Simulation summary

[HSE06@PBE] tetragonal MgNaSb(1 0 1) (P4/nmm), 11.8 Å thin film: calculated band-gap energy = 1.12 eV